{"compound": "α-MoCl3", "space_group": "C2/m", "method": "DFT (r2SCAN)", "computed minimum vertical gap between the valence and conduction bands [eV]": 2.52}
{"compound": "Li3Fe5VF18", "space_group": "P321", "method": "r2SCAN+U", "average volume per atom [Å³/atom]": 11}
{"compound": "ReSi (rhenium monosilicide)", "space_group": "Pm-3m", "measured": "ReSi (P213): formation enthalpy -42.6 kJ/mol (298 K)", "method": "DFT (PBE)", "formation energy per atom [eV/atom]": -0.2}
{"compound": "Ba₃In₂S₅Cl₂", "space_group": "I4/mmm", "method": "hybrid DFT (HSE06)", "computed minimum vertical gap between the valence and conduction bands [eV]": 0.90}